DFT results

Task: estimate the r2SCAN+SOC result for monoclinic AuBa8N2 (C2/m) (remark: doubtful: it includes the strain energy of another functional's geometry).
Answer: E_f -0.4 eV atom⁻¹

Task: estimate the MS-B86bl result for rhombohedral ordered SnS0.5Se1.5 (R-3m) (remark: doubtful: it includes the strain energy of another functional's geometry).
Answer: E_f -0.3 eV atom⁻¹

Task: estimate the PBEsol result for monoclinic ordered Al0.75In0.25S (Pm).
Answer: E_f -0.7 eV atom⁻¹

Task: estimate the PBEsol result for cubic MnW2Ti (F-43m).
Answer: E_f -0.1 eV atom⁻¹

Task: estimate the BLYP result for tetragonal ZnRh2Ta (I4/mmm) (remark: doubtful: it includes the strain energy of another functional's geometry).
Answer: E_f -0.5 eV atom⁻¹

Task: estimate the WC result for orthorhombic ordered MoAs0.5P0.5 (Pmc21).
Answer: E_f -0.5 eV atom⁻¹

Q: What does HSE06 give for trigonal NaCsPH (P3m1)?
A: The E_f is -0.4 eV atom⁻¹.

Q: What does PBEsol give for orthorhombic WCrB8 (Pmmm)?
A: The E_f is -0.2 eV atom⁻¹.